Computed values

compound & space group & case & functional & nearest-neighbor Te-In distance (charge state +1) [angstrom] & Te displacement from the ideal lattice site, charge state +1 [angstrom] \\
\hline
ordered InAs$_{0.25}$P$_{0.75}$ & P$\bar{4}$3m & Te-for-P substitution, an ordered alloy & DD-RSH-CAM & 2.84 & 0.01 \\